DFT results

## (100) surface of Si0.5Ge0.5 in the 2×1 reconstruction with one Cl at each end of every dimer, etch step (*Ge)(*Si)GeCl2 + H(g) → (*Ge)GeHCl2 + *Si• (H• breaking the Ge-Si back bond, from the Ge side; once the site has reacted with 1 Cl2), at a site with one Ge that starts bonded to Cl at 2.18, Cl at 2.27, Si at 2.44 and Ge at 2.52 Å, whose 2.44 Å bond breaks, 1.22 nm² cell
r2SCAN+rVV10 results
remark: includes the strain of a crowded layer; one random arrangement of the alloy
zero-point energy correction to the barrier relative to the adsorbed reactant: 0.01 eV
vibrational zero-point correction to the saddle-point energy relative to the infinitely separated reactants: 0.04 eV
zero-point vibrational energy (ZPVE) correction to the pre-reaction adsorption energy: 0.03 eV
vibrational zero-point correction to the product energy with respect to the infinitely separated reactants: 0.20 eV

## diamond(110) with H covering the rest of the surface, reaction PH2* → PH* + H* (decomposition of an adsorbed fragment; the group's H moves to a surface C atom that is bonded to its site) at two bonded surface atoms (C-PH2 and bare C), 1.07 nm² cell
r2SCAN+rVV10 results
ZPE correction to the forward activation energy: -0.08 eV
zero-point correction to the reaction energy: 0.09 eV

## bare zinc-blende ZnS(110), etch step CCl4(g) → CCl3 (near the surface, with no covalent bond to it) + Cl (on 1 Zn), where the CCl3 is held as a cation (CCl4 breaking its C-Cl bond), 1.22 nm² cell
r2SCAN+rVV10 results
remark: the saddle may be that of another motion
ZPE correction to the activation energy from the adsorbed state: -0.01 eV
change in zero-point energy from the separated reactants to the transition state: 0.01 eV

## unpassivated Ta(110) surface, reaction CCTBA → CO* + C11H10Co2O5* (dissociative adsorption), 1.23 nm² cell
r2SCAN+rVV10 results
ZPE correction to the activation barrier, relative to the adsorbed state: -0.01 eV
ZPE contribution to the saddle-point energy relative to the separated reactants: -0.11 eV
zero-point vibrational energy (ZPVE) correction to the adsorption energy of the reactant before it reacts: -0.10 eV
ΔE_ZPE of the product state, referenced to the separated reactants: -0.10 eV

## 2×1-reconstructed clean Si(001), reaction GeH3CH3(g) → GeH2CH3* + H* (dissociative adsorption) at facing atoms of two dimer rows (bare Si and bare Si), 2.36 nm² cell
r2SCAN+rVV10 results
remark: the saddle may be that of another motion
ZPE correction to the activation barrier, relative to the adsorbed state: 0.00 eV
ZPE contribution to the saddle-point energy relative to the separated reactants: 0.02 eV

## chlorinated α-Al2O3(0001) (terminal Cl: 5.1 nm⁻², bridging OH: 5.1 nm⁻²), etch step *AlCl + HF(g) → *AlCl-F + H (on 1 O) (HF splitting its H-F bond), 1.37 nm² cell
r2SCAN+rVV10 results
remark: the saddle may be that of another motion
zero-point energy correction to the barrier relative to the adsorbed reactant: -0.01 eV
vibrational zero-point correction to the saddle-point energy relative to the infinitely separated reactants: 0.05 eV

## β-Si3N4(0001) with 6.0 NH2 and 6.0 NH per nm², etch step (*N)2SiF2 + HF(g) + HF(g) → (*N)SiF3 + *NH + HF(g) (HF breaking the Si-N back bond, with a second HF as the proton's relay; once the site has reacted with 1 HF; the site also has a dative bond to *NH2), 1.50 nm² cell
r2SCAN+rVV10 results
remark: the saddle covers only a later part of the step
ZPE correction to the activation energy from the adsorbed state: 0.00 eV
change in zero-point energy from the separated reactants to the transition state: 0.17 eV

## W(110) with 0.9 Cl per nm² on its terrace, etch step *WCl2 + *Cl → WCl3(g) (the W is an adatom, and takes Cl from the terrace), 1.13 nm² cell
r2SCAN+rVV10 results
ΔZPE‡: -0.02 eV